Calculated properties

## HfSnO4 in Cmmm, +1.2% uniaxial strain along [001]
WC results
theoretical lowest direct bandgap: 2.259 eV

## In₂GaAlS₆ in P6̄m2, #187
DFT-PBE results
theoretical lowest direct bandgap: 0.207 eV

## Gd₂Ta₂O₇Cl₂ in C2/m, #12
PBE+U results
formation enthalpy: -3.44 eV atom⁻¹

## Ti₃Ta₅C₄ in P3m1, #156
PET-OMat-S (machine-learned potential) results
frequency of the lowest Γ-point optical mode (negative values denote imaginary frequencies): 17.94 cm⁻¹